{"formula": "Co4Si7Zr4(301) surface", "sg": "#139", "case": "treated as non-magnetic", "xc": "r2SCAN", "surface energy [J/m2]": 2.17}
{"formula": "K2In7", "sg": "P-3m1", "case": "(10-10) surface", "xc": "r2SCAN", "surface energy [J/m2]": 0.33}
{"formula": "Ca3LiO6Os(01-12) surface", "sg": "#167", "xc": "r2SCAN", "surface energy [J/m2]": 1.18}
{"formula": "Ge3Te2Se", "sg": "P-3m1", "case": "(10-12) surface", "xc": "r2SCAN+rVV10", "surface energy [J/m2]": 0.33}
{"formula": "Ho6NiSe5", "sg": "C2/m", "case": "(10-1) surface, no spin", "xc": "r2SCAN", "surface energy [J/m2]": 0.77}
{"formula": "CrB-type BMn(130) surface", "xc": "r2SCAN", "surface energy [J/m2]": 3.01}
{"formula": "Ag9Al2Ca(112) surface", "sg": "#141", "xc": "r2SCAN", "surface energy [J/m2]": 0.99}
{"formula": "Pb8Te(411) surface", "sg": "#139", "xc": "r2SCAN", "surface energy [J/m2]": 0.25}
{"formula": "B2La3N3Ni2(114) surface", "sg": "#139", "case": "treated as non-magnetic", "xc": "r2SCAN", "surface energy [J/m2]": 1.17}
{"formula": "Sc4Pt7Si2", "sg": "Pbam", "case": "(010) surface", "xc": "r2SCAN", "surface energy [J/m2]": 1.75}
{"formula": "CdZnTe2", "sg": "P-4m2", "case": "(113) surface", "xc": "r2SCAN+rVV10", "surface energy [J/m2]": 0.54}
{"formula": "Al2NTi6(110) surface", "sg": "#139", "xc": "r2SCAN", "surface energy [J/m2]": 1.92}
{"formula": "C18H5BO2NSClF10(100) surface", "sg": "#2", "xc": "r2SCAN+rVV10", "surface energy [J/m2]": 0.12}
{"formula": "Nb4Si5V2(121) surface", "sg": "#72", "xc": "r2SCAN", "surface energy [J/m2]": 2.38}
{"formula": "CrO7P2(012) surface", "sg": "#4", "xc": "r2SCAN", "remark": "may be polar", "surface energy [J/m2]": 0.90}
{"formula": "Hf2Rh", "sg": "Fd-3m", "case": "(331) surface", "xc": "r2SCAN", "surface energy [J/m2]": 2.04}